We ran r²SCAN on a (100) film of Hf2Co2In (about 7 Å thick (on the ordered crystal's own axes)) and found that its density of states within about 0.2 eV of the Fermi level is 0.741 states/eV per atom.
When neutral V_Se (site 1 of 2) in Ge7S2Se2Te3 (Cm) (supercell of 56 atoms) is calculated with DD-PBE0, the computed widest gap near the Fermi level is 0.511 eV and the computed gap between filled and empty levels is 0.511 eV.